DFT results

crystal & space group & method & remark & excess enthalpy over a mechanical mixture of I4/mmm RuNi$_{8}$ and I4/mmm RuCu$_{8}$ [meV atom⁻¹] \\
\hline
RuCu6Ni2 & Immm & HSE06 hybrid DFT & doubtful & 10.27 \\